At the rev-vdW-DF2 level, rhombohedral chromium disulfide (R-3m) (remark: doubtful) shows a heat of formation of -0.64 eV/atom.